First-principles data

Task: estimate the HISS+SOC result for Si-site Ge (Ge$_{\mathrm{Si}}$) in Cu$_2$ZnSiSe$_2$Te$_2$ (C2) (1 out of 4).
Answer: theoretical widest gap near the Fermi level 1.379 eV and theoretical gap between filled and empty levels 1.379 eV

Task: estimate the GGA-PBEsol result for ordered Sn$_{0.4}$Ge$_{0.6}$S$_{0.2}$Te$_{0.7}$Se$_{0.1}$ (Pm).
Answer: formation energy -0.21 eV per atom

Q: What does GGA-PBEsol give for Cu$_2$In (Cmcm)?
A: The density of states within about 0.4 eV of the Fermi level is 0.277 states/eV per atom.

Q: What does MACE-MPA-0 (machine-learned potential) give for Au-site Mo (Mo$_{\mathrm{Au}}$) in A15 V$_3$Au (Pm$\bar{3}$n) (1 out of 8)?
A: The substitution energy is 0.16 eV.

Q: What does r²SCAN+SOC give for the (001) face of BaRh$_4$Sn$_6$ (I$\bar{4}$2m) (thickness t = 9.6 Å) (remark: doubtful: it includes the strain energy of another functional's geometry)?
A: The surface energy is 0.93 J/m².

Task: estimate the r2SCAN meta-GGA result for a neutral Ga vacancy (next to 2 P and 2 Sb) in InGa2P2Sb (Cm) (36-atom cell, from the pure elements) (remark: doubtful).
Answer: formation energy 3.03 eV

Q: What does HSE06 hybrid DFT give for a neutral P vacancy (V$_{\mathrm{P}}$) in ordered CaCuP$_{0.5}$As$_{0.5}$ (P$\bar{6}$m2) (24-atom supercell) (remark: doubtful)?
A: The density of states within about 0.4 eV of the Fermi level is 0.198 states/eV per atom.

Q: What does AM05 give for a neutral Sc vacancy (V$_{\mathrm{Sc}}$) in Sc$_2$NO (R$\bar{3}$m) (28-atom supercell)?
A: The density of states within about 0.4 eV of the Fermi level is 0.232 states/eV per atom.

Q: What does r2SCAN meta-GGA give for LaAu$_2$In$_2$ (I4/mmm)?
A: The lattice constant a is 4.405 Å, the lattice constant c is 12.39 Å, the density is 10.53 g/cm³, the mean distance to the nearest neighbour is 2.882 Å and the shortest distance between two atoms is 2.693 Å.

Q: What does HSE06 hybrid DFT give for the (11$\bar{2}$0) face of MgSnF$_6$ (R$\bar{3}$) (thickness t = 5.3 Å) (remark: doubtful: the cells may differ in a second way, such as a distortion that only some of them made, so their differences needn't come from the stated change)?
A: The theoretical smallest direct gap is 7.597 eV.

Q: What does r2SCAN meta-GGA give for Si-site Sn (Sn$_{\mathrm{Si}}$) (9-fold site) in BaRh$_6$Si$_4$ (P$\bar{6}$m2) (25% Sn substitution)?
A: The lattice constant a is 7.297 Å, the lattice constant c is 3.842 Å, the mean distance from the doped site to its 9 nearest neighbours is 2.625 Å and the change in volume per atom is 6.657 %.

Q: What does r²SCAN+SOC give for the (11$\bar{2}$0) face of BaZnSn (P6$_3$/mmc) (thickness t = 9.3 Å) (remark: doubtful: it includes the strain energy of another functional's geometry)?
A: The surface energy is 0.72 J/m².

Q: What does DFT-LDA give for an isolated sheet of SiP (R$\bar{3}$m) (1L)?
A: The cleavage energy is 0.20 J/m².

Q: What does r2SCAN meta-GGA give for the (110) face of FeN$_4$ (P$\bar{1}$) (thickness t = 5.3 Å)?
A: The surface energy is 1.66 J/m².

Q: What does HSE03 give for a sheet of BiIn2SbTe6?
A: The theoretical widest gap near the Fermi level is 0.592 eV and the theoretical gap between filled and empty levels is 0.592 eV.

Task: estimate the r²SCAN+D3(BJ) result for ZrSn$_3$Te$_4$S$_4$ (P2/m) (remark: doubtful: it includes the strain energy of another functional's geometry).
Answer: energy of mixing from ZrSn3S8 and ZrSn3Te8 in the P2/m structure 10.88 meV/atom

Q: What does r2SCAN meta-GGA give for TiIrO$_4$ (I4$_1$md)?
A: The bulk modulus is 264 GPa.

Q: What does HSE06 hybrid DFT give for In-site Cd (Cd$_{\mathrm{In}}$) (site 2 of 2) in ordered In$_{0.75}$Ga$_{0.25}$As$_{0.5}$Sb$_{0.5}$ (Amm2) (1 out of 12)?
A: The theoretical gap between filled and empty levels is 0.000 eV.

Task: estimate the r2SCAN meta-GGA result for the (11$\bar{2}$0) face of BaZrP$_2$ (R$\bar{3}$m) (thickness t = 5.9 Å).
Answer: mean distance to the nearest neighbour 2.729 Å, distance between the film's outermost nuclei 4.654 Å and shortest distance between two atoms 2.531 Å

Q: What does HSE06 hybrid DFT give for the (100) surface of NaPSe3 (P-1) (11.8 Å film)?
A: The theoretical smallest direct gap is 2.381 eV.

Task: estimate the r2SCAN meta-GGA result for ordered Hf$_{2.5}$Ti$_{0.5}$Si$_2$ (P4/m).
Answer: density 9.989 g/cm³, mean distance to the nearest neighbour 2.596 Å, lattice constant a 6.899 Å, lattice constant c 3.677 Å, mean distance from Hf to its 4 nearest neighbours 2.730 Å and mean distance from Ti to its 4 nearest neighbours 2.709 Å

Q: What does r2SCAN meta-GGA give for Pd-site Fe (Fe$_{\mathrm{Pd}}$) in Pd$_2$NiTe$_4$ (C2/m) (1 out of 8)?
A: The lattice constant a is 12.89 Å, the lattice constant b is 4.074 Å, the lattice constant c is 6.951 Å, the mean distance from the doped site to its 7 nearest neighbours is 2.636 Å and the change in volume per atom is -1.078 %.

Task: estimate the r2SCAN meta-GGA result for a neutral Ga vacancy (V$_{\mathrm{Ga}}$) (next to 2 N) in InGa$_2$N$_2$As (Imm2) (30-atom supercell).
Answer: density of states within about 0.4 eV of the Fermi level 0.092 states/eV per atom

Task: estimate the HSE06 hybrid DFT result for the (11$\bar{2}$0) face of CsHgInCl$_6$ (P312) (thickness t = 10.1 Å).
Answer: mean distance to the nearest neighbour 2.553 Å, distance between the film's outermost nuclei 10.32 Å and shortest distance between two atoms 2.332 Å